DFT results

V₂SnSrO₈ (space group C2/c) / r2SCAN / effective hole mass parallel to b 1.6 m_e / hole effective mass at 10 degrees from the direction perpendicular to the ab plane 8.1 m_e / hole effective mass at 10° from the a axis 17 m_e
Ga₅RuLa (space group P4/mmm) / r2SCAN / imaginary part of the dielectric constant due to interband transitions at 0.5 eV 52 / imaginary part of the dielectric constant due to interband transitions at 0.75 eV 38 / imaginary part of the dielectric constant due to interband transitions at 1 eV 34 / imaginary part of the dielectric constant due to interband transitions at 1.25 eV 25 / imaginary part of the dielectric constant due to interband transitions at 1.5 eV 23 / imaginary part of the dielectric constant due to interband transitions at 2 eV 18
Y₂As (space group Pnma) / r2SCAN+rVV10 / imaginary part of the dielectric constant due to interband transitions at 0.5 eV 28 / imaginary part of the dielectric constant due to interband transitions at 0.75 eV 25 / imaginary part of the dielectric constant due to interband transitions at 1 eV 28 / imaginary part of the dielectric constant due to interband transitions at 1.25 eV 20 / imaginary part of the dielectric constant due to interband transitions at 1.5 eV 13 / imaginary part of the dielectric constant due to interband transitions at 2 eV 11
Ag₈GeTe₆ (space group P1) / r2SCAN+rVV10 / average Ag Bader charge 0.17 e / average Ge Bader charge 0.47 e / average Te Bader charge -0.30 e
Sn₂PtSr₂ (space group C2/m) / r2SCAN / Re εr at 633 nm wavelength 3.7 / imaginary dielectric function ε2(633 nm) 13
Sc5InSi2 (space group I4/mcm) / r2SCAN / K0 79 GPa
Ga₄PtBa (space group Pmma) / r2SCAN / Drude plasma frequency 4.03 eV / RMS Fermi velocity 6.98 ×10⁵ m/s / product of electrical resistivity ρ and carrier mean free path λ 22.1 ×10⁻¹⁶ Ω m² / smallest principal plasma frequency 3.80 eV / ħω_p (max) 4.32 eV / resistivity × MFP along the best axis 20.3 ×10⁻¹⁶ Ω m²
C₁₀H₁₀N₄O₄S₂ (space group P2₁/c) / r2SCAN+rVV10 / atomic volume 9.6 Å3/atom
In₃AuLa₃Ge₂ (space group P-62m) / r2SCAN / wavelength of the reflectance dip 520 nm / R at the reflectance dip 52 %
TlPuS2 (space group P63/mmc) / r2SCAN+rVV10 / electron effective mass in the ab plane 2.6 m_e / conduction-band effective mass along c 15 m_e
PdRuW (space group Cmcm) / r2SCAN / density of states at the Fermi energy 0.74 per eV per atom
Cu12As4S13 (space group I-43m) / HSE06 / maximum magnitude of the atomic-sphere moment μ(Cu) 0.15 Bohr magnetons
Ga₃Pt₂ (space group P-3m1) / r2SCAN / heat of formation -0.64 eV/atom
ordered Hf₀.₅Ti₀.₅IrSb (space group Pm) / HSE06 / computed energy gap 1.76 eV
NpAgBa₂S₅ (space group Cmc2₁) / r2SCAN+rVV10 / effective mass of electrons 8.50 m_e
Ag₆Pt₅ (space group C2/m) / r2SCAN / Pt 5d PDOS at EF (states/eV/Pt atom) 0.84 / Ag 4d PDOS at EF (states/eV/Ag atom) 0.062